First-principles data

optB88-vdW gives Sn2SSe [R-3m] a theoretical E_gap of 0.00 eV.

DFT (r2SCAN) predicts that Pt4Pd2Si3 (platinum palladium silicide) [Amm2, no. 38] (+2.25% [010]/[100] shear strain) has a mean density of states in a window of roughly ±0.2 eV centred on EF of 0.218 states/eV per atom.

PBE+U gives Sr2CaMn3O6 [Fmmm] a V/N of 15.4 Å³/atom.

GW (G₀W₀@PBE) predicts that tetragonal SiS2 [I-42d] has a theoretical Eg^dir of 4.189 eV.

DFT-PBEsol gives Zr4CN3 [R-3m, no. 166] (biaxially strained by +1.2% in the (0001) plane) a V/N of 12.2 Å³/atom.

DFT (r2SCAN) gives In2SbAs [P-4m2, no. 115] (uniaxial [001] strain of +3%) a lowest zone-center optical phonon frequency (negative if imaginary) of 38.15 cm^-1.

MACE-MPA-0 (machine-learned potential) gives Ca3ZnF8 (calcium zinc fluoride) [Cmmm, no. 65] (biaxially strained by -2.4% in the (100) plane) a V/N of 14.8 Å³/atom.

DFT-PBE gives LiSbS2 [Pmmm] (at 2 GPa) a theoretical E_gap of 0.00 eV.

DFT-PBEsol gives ScAuGe (scandium gold germanide) [P4222, no. 93] a mean density of states in a window of roughly ±0.4 eV centred on EF of 0.675 states/eV per atom and an energy per atom referenced to the F-43m atomic arrangement of 419.0 meV/atom.

DFT (r2SCAN) gives the Cu-Al compound Cu3Al [Pmmm, no. 47] a theoretical E_gap of 0.00 eV.

DFT-PBEsol predicts that ZrHfSi2O8 [C222, no. 21] (in the HfZrTi2O8 lattice) (remark: doubtful) has a conduction-band effective mass of 1.32 m_0.

PET-OMAD-S (machine-learned potential) predicts that Ge3Si [P-3m1, no. 164] (biaxially strained by +2% in the (11-20) plane) has a strain energy of 8.417 meV/atom and an average in-plane stress (σxx + σyy)/2 (tensile > 0) of 2.955 GPa.

DFT-PBEsol predicts that MgZnAl4O8 (magnesium zinc aluminum oxide) [F-43m, no. 216] (biaxially strained by +1.2% in the (001) plane) has a V/N of 9.7 Å³/atom.

In the lab, CdS (F-43m) shows a = 5.838 Å (zincblende) and a density of 4.82 g/cm³ (cubic). DFT-PBEsol predicts that cubic CdS [F-43m, no. 216] has an a of 5.835 Å, a density of 4.831 g/cm^3, a mean distance to the closest neighbouring atom of 2.526 Å, a smallest first-neighbour distance of cadmium of 2.526 Å and a distance from Cd to its farthest first-shell neighbor of 2.526 Å.

PET-OMat-S (machine-learned potential) predicts that MgLa2Ge2 (magnesium lanthanum germanide) [P4/mbm, no. 127] (uniaxial [110] strain of -2%) has a V/N of 25.9 Å³/atom.

DFT (r2SCAN) predicts that a two-dimensional structure of Sn3HfSe6S2 (under an in-plane biaxial strain of -1.5%) has an electron affinity χ of 5.75 eV.